DFT results

When a surface W atom (bonded to H and 10 W, and to Cl of the adsorbate; level with the adsorbate-free surface's top heavy atom) beside reacted HfCp2Cl2 (split into C10H9ClHf (on W), H (on W) and Cl (on W)) on clean W(110) surface (surface coverage 0.88 nm⁻²) is calculated with r2SCAN+rVV10 (remark: other products may be lower), the W–H bond length is 1.98 Å, the shortest W–W bond length is 2.68 Å, the maximum bond distance r_max(W–W) is 3.25 Å and the distance from surface W to the bonded Cl atom of the adsorbate is 2.52 Å.